Computed values

When the AgPd$_{4}$Ca$_{5}$(101) surface in P4/mmm, tetragonal (13.7 Å film) is calculated with HSE06, the work function φ is 3.33 eV.
We ran r²SCAN+rVV10 on the (110) surface of MgScNiCu in F-43m (4.4 Å film) and found that its work function φ is 3.46 eV.
When the InBi$_{2}$SbTe$_{6}$(010) surface in Imm2, orthorhombic (12.7 Å film) is calculated with PBEsol (remark: doubtful: the cells may differ in a second way, such as a distortion that only some of them made, so their differences needn't come from the stated change), the work function φ is 4.41 eV.
When the (010) surface of URuB4 in Cmmm (4.7 Å film) is calculated with r²SCAN+rVV10, the work function φ is 3.33 eV.
When the In$_{3}$Sr$_{2}$(100) surface in Fdd2, orthorhombic (5.6 Å film) is calculated with PBEsol, the work function φ is 3.02 eV.
When the Bi$_{5}$Ga$_{2}$Ba$_{5}$(110) surface in C2/m, monoclinic (4.5 Å film) is calculated with PBEsol, the work function φ is 2.56 eV.
We ran PBEsol on the AlCo$_{3}$(11$\bar{2}$0) surface in P$\bar{6}$m2, hexagonal (6.4 Å film) and found that its work function φ is 4.43 eV.
We ran HSE06 on the Cu$_{3}$Ag(110) surface in P4/mmm, tetragonal (5.7 Å film) and found that its work function φ is 4.31 eV.
When the Ru$_{2}$YbGe$_{2}$(100) surface in I4/mmm, tetragonal (8.4 Å film) is calculated with r²SCAN-L, the work function φ is 4.23 eV.
We ran PBEsol on the Sn$_{2}$InAg$_{3}$(010) surface in Cmcm, orthorhombic (4.3 Å film) and found that its work function φ is 4.22 eV.
When the Al$_{3}$ZnMg$_{3}$Ge$_{2}$(10$\bar{1}$0) surface in P$\bar{6}$2m, hexagonal (5.8 Å film) is calculated with r²SCAN-L, the work function φ is 4.18 eV.
We ran HSE12s on a (101) film of La2PdGa10 (about 13 Å thick (on the ordered crystal's own axes), with In for the outermost Ga) and found that its work function φ is 4.00 eV.